formula	space group	system	method	remark	total spin moment m_s of the cell [Bohr magnetons]	largest single-site spin moment (m_max) [Bohr magnetons]
HfPt2S3Se3	P3m1	Sb_Se defect (site 2 of 3), 1-in-12 replacement	HSE06+D3(BJ)	doubtful	0.000	0.000
cesium sodium manganese hydride Cs2NaMnH6	P-3m1	neutral V_Cs defect, 30 atoms per supercell	r²SCAN	-	7	2.024
Ga5Al3Se4S4	P3m1	P substituting for S (site 1 of 4), 1 in 12	r2SCAN+rVV10	doubtful	0.125	0.033
hexagonal perovskite barium nickelate	-	Sb_Ni defect, 1-in-12 replacement	vdW-DF2	-	1	0.328